| Formula | Symmetry | Case | Theory | Remark | Result |
|---|---|---|---|---|---|
| LuBiO$_{4}$ | C2/c, #15 | - | TM | - | hole mass (harmonic mean over directions) 3.225 m_e |
| Zr$_{8}$CN$_{2}$(0 0 1) slab | C2/m, #12 | t$_{film}$ = 14.6 Å | vdW-DF2 | doubtful: it includes the strain energy of another functional's geometry | surface energy 1.51 J/m2 |